DFT results

With HSE06+D3(BJ), we obtain for AuNO2F6 (P2/m) (at 1 GPa) a lowest zone-centre optic mode frequency (negative when imaginary) of 43.80 cm^-1.

With vdW-DF-cx, we obtain for LiVCoAl (F-43m) ((001) biaxial strain, ε∥ = +2.4%, ε⊥ = 0) a lowest zone-centre optic mode frequency (negative when imaginary) of 212.9 cm^-1.

With DFT (LDA), we obtain for Ba₂Al₂Se₅ (P-3m1) a lowest zone-centre optic mode frequency (negative when imaginary) of 44.37 cm^-1.

With PET-OMat-S (machine-learned potential), we obtain for CdSnS2 (C2/m) a lowest zone-centre optic mode frequency (negative when imaginary) of 33.10 cm^-1.

Calculations on Mn₂Co₃Tl (Cmmm) with hybrid DFT (HSE06) (remark: doubtful: it relaxed to a cell whose proportions differ from the given one's by over 8%) yield a lowest zone-centre optic mode frequency (negative when imaginary) of -139.8 cm^-1.

With DFT-PBEsol, we obtain for HfPd2 (I4/mmm) a lowest zone-centre optic mode frequency (negative when imaginary) of 136.6 cm^-1.

With SevenNet-0 (machine-learned potential), we obtain for LaZnAl (Imm2) a lowest zone-centre optic mode frequency (negative when imaginary) of 39.72 cm^-1.

With SevenNet-l3i5 (machine-learned potential), we obtain for La₂Rh₄FeNiB₂ (I4/mmm) a lowest zone-centre optic mode frequency (negative when imaginary) of -66.00 cm^-1.